Calculated properties

At the HSE06 hybrid DFT level, a molybdenum-for-ruthenium substitution (MoRu) (site 1 of 2) in Ba4LaRu3O12 (barium lanthanum ruthenium oxide) (R-3m) (1-in-6 replacement) (remark: not the ground state) shows a total magnetic moment per cell of 7.996 μB and a maximum atom-resolved spin moment of 1.355 μB.

At the DFT-LDA level, a bismuth-for-tellurium substitution (BiTe) in CdAlSbTe (R3m) (1-in-7 replacement) (remark: doubtful) shows a total magnetic moment per cell of 0.000 μB and a maximum atom-resolved spin moment of 0.000 μB.

According to TASK, a neutral O vacancy (site 3 of 6) in HfTi2O6 (P1) (36-atom cell) has a total magnetic moment per cell of 2 μB and a maximum atom-resolved spin moment of 0.774 μB.

At the MS0 level, an arsenic-for-germanium substitution (AsGe) in stannite Cu2CdGeSe4 (1-in-5 replacement) shows a total magnetic moment per cell of 0.926 μB and a maximum atom-resolved spin moment of 0.099 μB.

At the r2SCAN+D3(BJ)-ATM level, a bismuth-for-sulfur substitution (BiS) (site 2 of 3) in La3CuGeS7 (P6_3) (1-in-14 replacement) shows a total magnetic moment per cell of 1 μB and a maximum atom-resolved spin moment of 0.229 μB.

At the Hartree-Fock level, a gallium-for-germanium substitution (GaGe) (site 1 of 3) in CaGe2O5 (P-1) (1-in-8 replacement) shows a total magnetic moment per cell of 1 μB and a maximum atom-resolved spin moment of 0.511 μB.

At the r2SCAN+rVV10 level, Sn substituting for Au in AuPO4 (C2/c) (1 in 6) shows a total magnetic moment per cell of 1 μB and a maximum atom-resolved spin moment of 0.496 μB.

According to r2SCAN meta-GGA, Se substituting for Cl (site 1 of 2) in Fr2TaSCl5 (I4mm) (1 in 20) has a total magnetic moment per cell of 1 μB and a maximum atom-resolved spin moment of 0.516 μB.

According to r2SCAN+D4, a neutral potassium vacancy (VK) in K2ThF6 (potassium thorium fluoride) (P-62m) (27-atom host supercell) has a total magnetic moment per cell of 1 μB and a maximum atom-resolved spin moment of 0.173 μB.

According to HSE06 hybrid DFT, a magnesium-for-iron substitution (Mg_Fe) in coulsonite (FeV2O4) (1-in-4 replacement) has a total magnetic moment per cell of 4 μB and a maximum atom-resolved spin moment of 3.554 μB.

According to AK13, a neutral zinc vacancy (VZn) (site 4 of 5) in CdZn5S6 (cadmium zinc sulfide) (Cm) (24-atom host supercell) (remark: doubtful: the moment doesn't fit the electron count, so bands are partly filled on this k-mesh) has a total magnetic moment per cell of 1.704 μB and a maximum atom-resolved spin moment of 0.315 μB.

At the r2SCAN+D4 level, an arsenic-for-oxygen substitution (AsO) in γ-Mg2SiO4 (1-in-16 replacement) shows a total magnetic moment per cell of 1 μB and a maximum atom-resolved spin moment of 0.340 μB.

According to AM05, an antimony-for-zinc substitution (SbZn) (site 2 of 3) in Mg3Zn3S4Se2 (P3m1) (1-in-12 replacement) has a total magnetic moment per cell of 0.961 μB and a maximum atom-resolved spin moment of 0.262 μB.

At the r2SCAN meta-GGA level, a neutral K vacancy (next to 2 Cs, 4 Cu, 5 K and 4 P) in CsK3Cu2P2 (Pm) (32-atom cell) shows a total magnetic moment per cell of 1 μB and a maximum atom-resolved spin moment of 0.059 μB.

At the r2SCAN meta-GGA level, a neutral oxygen vacancy (Vac_O) (site 1 of 4) in Cs2V5O13 (cesium vanadium oxide) (I4mm) (40-atom host supercell) shows a total magnetic moment per cell of 4 μB and a maximum atom-resolved spin moment of 1.687 μB.

According to r2SCAN meta-GGA, a neutral tin vacancy (VSn) in SnCr2Te4 (tin chromium telluride) (I4_1/amd) (28-atom host supercell) has a total magnetic moment per cell of 24 μB and a maximum atom-resolved spin moment of 3.462 μB.